Calculated properties

- β-Ga2O3 in C2/m, P on O's site, on the O site with 3 Ga neighbours at a mean 1.87 Å, net spin 1 μB at charge +2 and 0 μB at charge +1, in a metastable form at charge +2: DD-r²SCAN (remark: one charge is never the lowest (negative U); the host also self-traps holes; such barriers missed their lab check, and real ones can be far lower) Marcus capture barrier (hole capture at charge +1) 0.06 eV
- monoclinic hafnia in #14, (N_O–Ta_Hf) defect complex, O site type: 4 × Hf at mean 2.20 Å, spin polarization 1 μB at q = +1 and 0 μB at q = 0, metastable minimum used for q = +1: DFT-HSE06 (remark: one charge is never the lowest (negative U); the host also self-traps holes; such barriers missed their lab check, and real ones can be far lower) Marcus capture barrier (hole capture at charge 0) 0.00 eV
- 4H-silicon carbide, (F_C–V_C) defect complex, C_k–C_k site pair, M(q = 0) = 1 μ_B, M(q = -1) = 0 μ_B: HISS (remark: other motions may carry the capture; the carrier changes its orbital on the way; one vibration describes it poorly; such barriers missed their lab check, and real ones can be far lower) Marcus capture barrier (electron capture at charge 0) 0.03 eV